crystal, case, theory, remark, activation barrier (from the adsorbed state) [eV]
amorphous SiO2 with an OH coverage of 4.1 nm⁻², "etch step (*O)3Si(OH) + HF(g) + HF(g) → (*O)2SiF(OH) + *OH + HF(g) (HF breaking the Si-O back bond, with a second HF as the proton's relay), initial Si site coordination: 4 O at 1.59/1.61/1.64/1.65 Å, A_cell = 1.45 nm²", RPBE//r2SCAN+rVV10, "r2SCAN+rVV10 missed its lab check on barriers; a higher saddle may lie on the way; one patch of a glass that a learned potential made; one site of one small amorphous model; the saddle covers only part of the step; the surface is metastable, as it has a lower form", 1.44